Formula	System	Method	Remark	Result
gaseous ZnMe(OCH2CF3)	name: methyl(2,2,2-trifluoroethoxo)zinc	G0W0@ωB97X-D3(BJ)//ωB97X-D3(BJ)	not checked against measurements	negative of the energy of occupied level 14 relative to vacuum, counted from the highest, degenerate levels grouped 17.6 eV; negative of the energy of occupied level 15 relative to vacuum, counted from the highest, degenerate levels grouped 18.9 eV; negative of the energy of occupied level 16 relative to vacuum, counted from the highest, degenerate levels grouped 20.3 eV; negative of the energy of occupied level 17 relative to vacuum, counted from the highest, degenerate levels grouped 22.2 eV; negative of the energy of occupied level 18 relative to vacuum, counted from the highest, degenerate levels grouped 22.2 eV; negative of the energy of occupied level 19 relative to vacuum, counted from the highest, degenerate levels grouped 24.7 eV
gaseous Al(NEtMe)3	name: tris(ethylmethylamido)aluminium	G0W0@ωB97X-D3(BJ)//ωB97X-D3(BJ)	not checked against measurements	negative of the energy of occupied level 14 relative to vacuum, counted from the highest, degenerate levels grouped 16.7 eV; negative of the energy of occupied level 15 relative to vacuum, counted from the highest, degenerate levels grouped 19.2 eV; negative of the energy of occupied level 16 relative to vacuum, counted from the highest, degenerate levels grouped 21.5 eV; negative of the energy of occupied level 17 relative to vacuum, counted from the highest, degenerate levels grouped 23.6 eV; negative of the energy of occupied level 18 relative to vacuum, counted from the highest, degenerate levels grouped 27.1 eV
gaseous ZnCl2(OMe2)	name: dichloro(dimethyl ether)zinc	G0W0@ωB97X-D3(BJ)//ωB97X-D3(BJ)	not checked against measurements	negative of the energy of occupied level 14 relative to vacuum, counted from the highest, degenerate levels grouped 17.9 eV; negative of the energy of occupied level 15 relative to vacuum, counted from the highest, degenerate levels grouped 18.5 eV; negative of the energy of occupied level 16 relative to vacuum, counted from the highest, degenerate levels grouped 22.7 eV; negative of the energy of occupied level 17 relative to vacuum, counted from the highest, degenerate levels grouped 24.1 eV; negative of the energy of occupied level 18 relative to vacuum, counted from the highest, degenerate levels grouped 24.6 eV; negative of the energy of occupied level 19 relative to vacuum, counted from the highest, degenerate levels grouped 33.6 eV
gaseous AlMe2(dmae)	name: (2-dimethylaminoethoxo)dimethylaluminium	G0W0@ωB97X-D3(BJ)//ωB97X-D3(BJ)	not checked against measurements	negative of the energy of occupied level 14 relative to vacuum, counted from the highest, degenerate levels grouped 16.7 eV; negative of the energy of occupied level 15 relative to vacuum, counted from the highest, degenerate levels grouped 17.4 eV; negative of the energy of occupied level 16 relative to vacuum, counted from the highest, degenerate levels grouped 19.8 eV; negative of the energy of occupied level 17 relative to vacuum, counted from the highest, degenerate levels grouped 21.2 eV; negative of the energy of occupied level 18 relative to vacuum, counted from the highest, degenerate levels grouped 21.6 eV; negative of the energy of occupied level 19 relative to vacuum, counted from the highest, degenerate levels grouped 23.9 eV